Calculated properties

Sn₃In₂Cd₂Sr₈Si [Fmm2, No. 42] was studied in PBEsol, where its mixing energy relative to Sr₄CdInSi₂ and Sr₄CdInSn₂ in the Pmm2 structure equals 4.671 meV atom⁻¹.